First-principles data

DFT (PBE) gives HoNiC2 in Amm2, No. 38 a heat of formation of -0.3 eV per atom.

r²SCAN+rVV10 gives AuCOCl in Cmcm, No. 63 an average volume per atom of 20 Å³/atom.

r²SCAN+rVV10 gives KZnP in P-6m2 a ρ of 3.14 g cm⁻³, a formation energy with respect to competing phases of 8 meV per atom and an E_coh of 2.62 eV per atom.

r²SCAN0 predicts that boric oxide in P1, No. 1 has a total magnetic moment per atom of 0.0 Bohr magnetons per atom.

r2SCAN meta-GGA gives NbPt in Pnma an average volume per atom of 17 Å³/atom.

r²SCAN+rVV10 gives Na2CaSc2S5 in R3m a ρ of 2.71 g cm⁻³, a formation energy with respect to competing phases of 66 meV per atom and an E_coh of 4.89 eV per atom.

r²SCAN+U predicts that HoCrO4 in I41/amd (remark: 4f levels left out) has a calculated band gap after filling with lithium of 0.22 eV.

HSE06 hybrid DFT gives Tl2HfO3 in Cmcm a calculated direct band gap of 3.35 eV.